DFT results

We ran r²SCAN on Tl2TiO3 (#63) and found that its calculated direct band gap is 1.74 eV. We ran r²SCAN on MgThTe3 (#63) and found that its calculated band gap Eg is 0.69 eV. We ran PBEsol on AgO (P42/mmc) and found that its E_form is -0.12 eV/atom. When AgO (P21/c) is measured, the formation enthalpy is -2.769 kcal/mol (298 K). When Be2VN3 (#9) is calculated with r²SCAN, the average volume per atom is 8.7 Å³ per atom. When ordered Ba0.5Sr0.25Ca0.25 (#225) is calculated with r²SCAN, the E_form is 0.04 eV/atom. We ran HSE06 on Pb2MgMoO6 (#31) and found that its calculated direct band gap is 2.65 eV. When Pd3HgCd2 (#123) is calculated with PBEsol, the calculated band gap Eg is 0.00 eV. We ran HSE06 on Se5S (#13) and found that its calculated direct band gap is 1.25 eV. When SrScAs (I4/mmm) is calculated with r2SCAN+rVV10, the average volume per atom is 25.9 Å³ per atom. When C15 YIr2 (#227) is calculated with anisotropic Eliashberg theory in PBEsol, the Tc (aniso. Eliashberg) is 0.0 K. Experimentally, it has a superconducting temperature of 1.38 K. We ran r2SCAN+rVV10 on ordered Na0.5Li1.5S (#11) and found that its D_calc is 1.92 g/cm3, its E_compound − E_competing phases is 38 meV/atom and its cohesive energy per atom is 3.45 eV/atom. We ran r2SCAN with spin-orbit coupling, by independent particles and with the shift to HSE06's gap, at 589 nm on Ca4AsCl5 (#164) (gap: HSE06, wavelength: 589, thickness: 500) and found that its SOC-included sub-direct-gap refractive index at 589 nm is 1.97 and its Δn at 589 nm (with SOC, for hν < direct Eg) is 0.015. We ran PBEsol on ScPdH (#129) and found that its net magnetization is 0.00 μB/atom. When NaMo2O6 (#225) is calculated with r²SCAN, the minimum plasma energy over polarizations is 4.50 eV, the fraction of incident solar radiation absorbed by a flat surface is 49 %, the negative of the ratio of the real to the imaginary part of the permittivity at 633 nm is 0.00, the power reflection coefficient at 633 nm is 2 %, the visible light transmittance of a film 10 nm thick is 94 % and the 633 nm reflectivity contrast between light polarizations is 0 points. We ran r²SCAN on YAuPb (F-43m) and found that its D_calc is 10.43 g/cm3, its E_compound − E_competing phases is -108 meV/atom, its cohesive energy per atom is 4.28 eV/atom and its total DOS at the Fermi energy is 0.03 per eV per atom. We ran r²SCAN on KF (Fm-3m) and found that its net magnetization is 0.00 μB/atom. We ran r2SCAN+D3 on Y(NH2)3 (P63/m) and found that its E_form is -0.67 eV/atom. We ran r²SCAN on Ca4AgSi4 (Immm) and found that its net magnetization is 0.04 μB/atom. When Li3CuGeS4 (#111) is calculated with rev-vdW-DF2, the calculated band gap Eg is 0.42 eV. We ran anisotropic Eliashberg theory in PBEsol on Ti2MoPdCd (#107) and found that its Tc (aniso. Eliashberg) is 0.2 K. When I (Cmcm) is calculated with r2SCAN+rVV10, the E_form is 0.10 eV/atom. We ran G₀W₀@r2SCAN on Bi2S3 (#166) (start: r²SCAN) and found that its smallest direct energy gap from single-shot GW with r²SCAN orbitals and eigenvalues is 1.33 eV and its smallest vertical gap minus band gap by single-shot GW on r2SCAN orbitals is 0.00 eV. As measured, Bi2S3 (Pnma) has a smallest direct gap of 1.7 eV (electrodeposited film). We ran r²SCAN on La2NiAgSn2 (#156) and found that its net magnetization is 0.00 μB/atom. When γ-ZrH is calculated with r²SCAN, the D_calc is 5.84 g/cm3, the E_compound − E_competing phases is -13 meV/atom, the cohesive energy per atom is 4.50 eV/atom and the total DOS at the Fermi energy is 0.43 per eV per atom. We ran HSE06 on La(CN2)F (#47) and found that its net magnetization is 0.00 μB/atom. When sulvanite Cu3NbTe4 is calculated with r2SCAN with spin-orbit coupling, the fraction of the CBM spin texture along a single axis (r2SCAN) is 50 %, the r2SCAN spin splitting at the conduction band minimum is 2 meV, the VBM spin splitting (r2SCAN) is 2 meV, the ΔSO (r2SCAN+SOC) is 0.261 eV and the r2SCAN k-linear spin-splitting coefficient at the CBM is 0.11 eV Å. When TlCuHfSe3 (#63) is calculated with a calculation of effective masses (r2SCAN on HSE06's structure, without spin-orbit coupling), the average effective mass of holes is 0.55 m0, the DOS effective mass of electrons mde is 1.25 m0, the effective electron mass mn* in the direction of lowest mass is 0.24 m0, the maximum directional electron effective mass is 4.51 m0, the energy separation to the next conduction band at the CBM is 0.13 eV and the hole DOS mass is 1.31 m0. When ordered Cs0.25Rb0.25Li0.5Cl (#99) is calculated with r2SCAN+rVV10, the average volume per atom is 26.5 Å³ per atom. We ran a learned potential, at 300 K with vibrations, on a structure that the potential relaxed and DFT didn't on Pd2Sn (#62) and found that its vibrationally corrected equilibrium volume at 300 K (machine learning interatomic potential) is 16.45 Å³ per atom. We ran an independent-particle absorption spectrum (r2SCAN+rVV10, shifted to HSE06's gap) on PdICl (P21/c) and found that its photon energy at which the absorption coefficient reaches 1 μm⁻¹ is 1.79 eV, its high-frequency dielectric constant ε∞ in the independent-particle approximation is 8.86, its polarization anisotropy of the absorption onset is 0.30 eV and its calculated absorption onset relative to the band gap is 0.01 eV. When Li4SrBi2 (#194) is calculated with r2SCANh, the calculated band gap Eg is 1.19 eV. We ran HSE06 on RbNbO3 (R3m) (remark: without LO-TO splitting) and found that its maximum zone-center phonon frequency (no LO-TO splitting) is 644 1/cm.